DFT results

Q: What does rev-vdW-DF2 give for the elementary step HCOOH* → HCO* + OH* over Rh(211) in the presence of 2.8 preadsorbed CH2CHCH2 species per nm² (A = 1.07 nm²) (remark: this method missed its lab check on clean surfaces' barriers; the layer rearranges into a higher form than its reference, and a lower one may exist; any barrier to entering the layer is left out)?
A: The E_a,app (from the gas-phase reactant) is -0.05 eV.

Task: estimate the GGA-PBEsol result for the band of the bend of CH bonded to two C and Ru (mixed with the skeletal bend at CH bonded to two C and Ru; the 4th highest in wavenumber of 5 such; 11 modes per cell) at the reacting site after the step RuCp2 → C10H9Ru* + H* (RuCp2 dissociates at a C-H bond of a ring) on ruthenium(0001) carrying a quarter monolayer of oxygen in hcp hollows, (2×2) (simulation cell of 1.0 nm²) (remark: not checked against measurements; the product may have lower forms).
Answer: IR intensity per cell from the dynamic dipole normal to the surface 8.2 km/mol

Q: What does HISS give for O on C's site next to a vacancy of C in 4H-SiC (P63mc) (on the hexagonal site of C and the quasi-cubic site of C, net spin 0 μB at charge +2 and 1 μB at charge +1) (remark: from an extrapolated curve; such barriers missed their lab check, and real ones can be far lower)?
A: The classical electron capture barrier at charge +2 from the configuration coordinate diagram is 1.08 eV.

Task: estimate the r²SCAN result for an In atom (bonded to 5 O; 2.93 Å from the defect) at an O vacancy with one H 4.3 Å away (charge +1; as H on metal; the missing O was bonded to 1 In and 2 Ga; the metals nearest to the vacant site are Ga at 1.9 Å, In at 2.0 Å, Ga at 2.3 Å, In at 2.9 Å and Ga at 3.5 Å) in amorphous indium gallium oxide with an atomic In:Ga ratio of 1:2 (remark: such values missed their lab check, which had only other elements; a learned potential made the glass).
Answer: ¹¹⁵In nuclear quadrupole coupling constant (C_Q) 269 MHz and electric-field-gradient (EFG) asymmetry η 0.75

Task: estimate the rev-vdW-DF2//r2SCAN+rVV10 result for the reaction GeH4(g) → GeH3* + H* (dissociative adsorption; GeH3 goes to the Ga atom and H to the As atom) at two bonded surface atoms (bare Ga and bare As) on clean GaAs(110) surface (surface supercell of 1.35 nm²) (remark: r2SCAN+rVV10 missed its lab check on barriers).
Answer: activation barrier relative to the adsorbed state 1.12 eV, apparent barrier referenced to separated reactants 0.83 eV, ΔE‡_rev 0.80 eV and ΔE‡_overall, largest rise from any state to a subsequent one 1.12 eV

Q: What does r2SCAN+rVV10 give for the reaction O-H* + SiF4 → O-SiF3* + HF (first ligand exchange) on α-cristobalite SiO2(101) with a single-silanol surface concentration of 4.9 × 10¹⁴ cm⁻² (simulation cell of area 1.63 nm²)?
A: The saddle-point distance R(H···F) of the bond formed in the reaction is 1.40 Å, the saddle-point distance R(Si···O) of the bond formed in the reaction is 1.69 Å, the saddle-point distance R(H···O) of the bond formed in the reaction is 1.03 Å, the interatomic O-H distance at the TS for the shorter of two bonds that break is 1.05 Å, the interatomic O-H distance at the TS for the longer of two bonds that break is 1.62 Å and the TS bond length of the scissile Si-F bond is 1.77 Å.

Q: What does RPBE + harmonic transition-state theory on rescaled rev-vdW-DF2 geometries and vibrations give for H migration (outward) at ZrSi2(021) (Si termination) (axes c < a < b, 1.6 H atoms/nm², from its most stable site 2.58 to 5.16 Å deep to that up to 2.58 Å deep, no tunneling) (remark: not checked against measurements)?
A: The log10 of the rate coefficient in 1/s at 200 °C is 11.1, the log10 of the rate coefficient in 1/s at 300 °C is 11.4 and the log10 of the rate coefficient in 1/s at 400 °C is 11.7.

Task: estimate the LDA on r2SCAN+rVV10 geometries result for a shorted capacitor of wurtzite Al0.67Sc0.33N (0001) between Mo(110) electrodes (8 cation planes thick, ordered alloy with zigzag chains of the rarer cation, bcc Mo strained to fit the film, abrupt single-domain model, with Al in place of the metal of the electrode's first plane at its top interface, at the bottom electrode) (remark: the same calculation in r2SCAN+rVV10 missed its lab check; an electrode reconstructed; includes any change in the interface's bonding).
Answer: ferroelectric modulation of the electron barrier height (polarisation away from minus towards the electrode) -0.37 eV